Q: What does PET-OMat-S (machine-learned potential) give for Co4CuAgAl2 in Cmmm (biaxial ε_∥ = +3%, (001) plane)?
A: The volume is 12.8 Å³ per atom.

Task: estimate the DFT (PBEsol) result for Hf3Zn2In in P4/mmm (remark: without LO-TO splitting).
Answer: top optical phonon 189 cm⁻¹

Task: estimate the DFT (r2SCAN) result for RbAgTe in P63/mmc.
Answer: energy of formation -0.78 eV per atom

Task: estimate the DFT (r2SCAN) result for CuSbSn in F-43m (remark: without LO-TO splitting).
Answer: top optical phonon 103 cm⁻¹